{"formula": "Sc₃AlO₆", "sg": "No. 146", "xc": "SevenNet-0+D3(BJ) (machine-learned potential)", "Hill-averaged shear modulus GH [GPa]": 85.56, "E_VRH [GPa]": 223.0, "elastic tensor component C11 [GPa]": 326.0, "elastic tensor component C12 [GPa]": 158.0, "elastic tensor component C13 [GPa]": 123.9, "elastic tensor component C33 [GPa]": 255.3}
{"formula": "PdPtS2", "sg": "I4122", "xc": "r2SCAN meta-GGA", "Hill-averaged shear modulus GH [GPa]": 28.32, "E_VRH [GPa]": 79.06, "E_mix (ref. PtS and PdS, both P42/mmc) [meV/atom]": -1.628, "VRH Poisson's ratio": 0.396}